{"compound": "triclinic VTaZn2La4O12", "space_group": "No. 2", "method": "the spin-polarised Bethe-Salpeter equation (on G0W0's levels from HSE06)", "lowest d-d exciton energy (BSE) [eV]": 0.10}
{"compound": "AlSF7", "space_group": "P-1", "method": "r2SCAN+rVV10", "ρ_calc [g/cc]": 2.71, "energy above the lowest-energy combination of other phases [meV/atom]": 53, "E_coh per atom [eV per atom]": 4.12}
{"compound": "NbW2B", "space_group": "Cmcm", "system": "(131) surface", "method": "GGA-PBEsol", "surface energy per unit area [J m⁻²]": 3.69}
{"compound": "cubic Hf3ScC4(100) slab", "space_group": "No. 221", "method": "GGA-PBEsol", "surface energy per unit area [J m⁻²]": 1.93}
{"compound": "trigonal Mo2Mn3NiN6", "space_group": "No. 164", "method": "r²SCAN", "net magnetization [μB/atom]": 0.00}
{"compound": "trigonal VNa2Cl6", "space_group": "No. 147", "method": "HSE", "calculated E_g [eV]": 2.25}
{"compound": "triclinic Cr2Sn3O22P4", "space_group": "No. 2", "method": "r2SCAN+rVV10", "net magnetization [μB/atom]": 0.00}
{"compound": "trigonal Th2PtN2", "space_group": "No. 164", "method": "r2SCAN+D4", "ρ_calc [g/cc]": 11.70}